Calculated properties

chalcopyrite copper aluminium ditelluride; HSE06 with spin-orbit coupling; calculated bandgap: 2.0 eV [observed: band gap = 2.06 eV]